Formula	Space group	System	Method	Remark	γ_surf [J/m²]
As1 B2 Sb1	#160	(11-20) facet, 5.3 Å slab	PET-MAD-S 1.6 (machine-learned potential)	-	1.30
Ta2WCN2	Amm2	(010) surface, 4.4 Å film	vdW-DF	doubtful: it includes the strain energy of another functional's geometry	3.42
As1 Ti1	#194	(11-20) facet, 5.5 Å slab	PET-OMat-S (machine-learned potential)	-	1.33
D1a WNi4	-	(110) facet, 8.0 Å slab	MEAM (force field)	-	1.88
PtSi2C2Sn	Imm2	(010) surface, 4.8 Å film	DFT (PBE)	-	1.59
L12 Fe3Ga	-	(111) facet, 4.2 Å slab	DFT (r2SCAN)	doubtful: it includes the strain energy of another functional's geometry	1.92
Hf1 N3 Ti2	#139	(110) facet, 4.3 Å slab	PET-MAD-S 1.6 (machine-learned potential)	-	1.54
Fe1 S1 Te1	#31	(100) facet, 7.2 Å slab	LDA+U	doubtful: it includes the strain energy of another functional's geometry	1.33
Cl1 I1 K2	#166	(11-20) facet, 9.1 Å slab	PET-MAD-S 1.6 (machine-learned potential)	-	0.23
Cl2 I1 Li3	#139	(110) facet, 11.0 Å slab	DFT (r2SCAN)	-	0.03
Cd2 Mg1 Te5 Zn2	#44	(010) facet, 6.7 Å slab	DFT (r2SCAN)	doubtful: it includes the strain energy of another functional's geometry	0.33
Nb1 O4 Ti1	#65	(100) facet, 9.9 Å slab	MACE-MPA-0 (machine-learned potential)	-	0.64
AgHf2N3	R-3m	(11-20) surface, 6.5 Å film	DFT (PBEsol)	-	1.79
Ga6 Nb1 Ta1	#12	(010) facet, 9.6 Å slab	PET-OMAD-S (machine-learned potential)	-	1.50
Cu2 Y1	#74	(100) facet, 6.4 Å slab	DFT (r2SCAN)	-	1.45
MoAlB MAB phase	-	(001) facet, 7.7 Å slab	DFT (PBEsol)	-	3.06